We ran GGA-PBEsol on W substituting for Ag (5-fold site) in Ag6GeSO8 in I41/amd (1 in 12) (remark: doubtful: the moment doesn't fit the electron count, so bands are partly filled on this k-mesh) and found that its net spin moment of the cell is 1.148 μB and its largest spin moment on one atom is 0.315 μB.
We ran BEEF-vdW on Cu6ZnCdSn4O12 in I4mm (remark: doubtful: it includes the strain energy of another functional's geometry) and found that its energy of mixing from Cu3CdSn2O6 and Cu3ZnSn2O6 in the P4mm structure is -9.963 meV/atom.
We ran r2SCAN-L on HfTiAsP in P63mc and found that its density of states within about 0.4 eV of the Fermi level is 0.376 states/eV per atom.
When trigonal ZrTiSn2Se8 in P3m1 is calculated with r2SCAN+D3(BJ), the lattice constant a is 3.753 Å and the lattice constant c is 24.65 Å.
When a neutral silicon-site vacancy in tetragonal Mg2Si in P4/nmm (simulation box of 24 atoms) is calculated with r2SCAN meta-GGA, the mean outward shift of the defect site's first shell of neighbours is 0.089 Å and the largest shift of a host atom is 0.229 Å.
We ran GGA-PBEsol on monoclinic Cu2HfS2Se(001) in C2/m (film thickness 19.9 Å) and found that its ionization potential is 4.51 eV.
We ran GGA-PBEsol on a neutral molybdenum-site vacancy (15-fold site) in monoclinic Mo9NiSi6 in C2 (simulation box of 32 atoms) and found that its density of states within about 0.4 eV of the Fermi level is 0.637 states/eV per atom.
When tetragonal V3W in P4/mmm is calculated with r2SCAN-L, the density of states within about 0.4 eV of the Fermi level is 1.363 states/eV per atom.
We ran TM on rhombohedral CuCoS2 in R-3m (remark: doubtful: it includes the strain energy of another functional's geometry) and found that its energy of formation is -0.32 eV per atom.
When Ag substituting for Al in TiCu2Al in Fm-3m (1 in 8) is calculated with HISS, the density of states within about 0.4 eV of the Fermi level is 0.267 states/eV per atom.
When a gallium atom occupying a zinc lattice site in tetragonal AgZn2AlS4 in I-42m (site fraction 1/8) is calculated with GGA-PBEsol, the substitution energy is 1.39 eV.
When a selenium atom occupying a niobium lattice site in rhombohedral KNbO3 in R3m (site fraction 1/9) is calculated with DFT-LDA, the net spin moment of the cell is 1 μB and the largest spin moment on one atom is 0.205 μB.